Computed values

Al2Ge2O5 (#164) (fixed Sc2Ge2O5 cell) was studied in DFT-LDA, where its direction-averaged hole mass mh (harmonic mean) equals 1.065 m_0. InScN2 (#156) was studied in WC (remark: doubtful), where its direction-averaged hole mass mh (harmonic mean) equals 0.574 m_0. Zn2HfSnO6 (R3) was studied in GGA-PBE (remark: doubtful), where its direction-averaged hole mass mh (harmonic mean) equals 3.089 m_0. Cs6OBr4 (#167) was studied in LAK (remark: doubtful), where its direction-averaged hole mass mh (harmonic mean) equals 7.335 m_0. Within RPBE, Mg2Hg3Se5 (#44) is found to have a direction-averaged hole mass mh (harmonic mean) of 0.185 m_0, a Hill shear modulus of 14.81 GPa, a Hill-averaged Young's modulus of 40.12 GPa, a ν_VRH of 0.354 and a polycrystalline longitudinal sound velocity of 3.364 km s⁻¹. Sc3GaAl2N6 (Cm) was studied in GGA-PBE, where its direction-averaged hole mass mh (harmonic mean) equals 1.524 m_0. Within GGA-PBEsol, cubic BaCl2 ([001] axis strained uniaxially by +1%) is found to have a direction-averaged hole mass mh (harmonic mean) of 1.121 m_0, an elastic strain energy of 0.336 meV/atom and a uniaxial stress (tension positive) of 0.438 GPa. CaB2PtO6 (#148) ((10-10) in-plane biaxial strain of +1.5%, no out-of-plane cell relaxation) was studied in GGA-PBE (remark: doubtful), where its direction-averaged hole mass mh (harmonic mean) equals 2.519 m_0.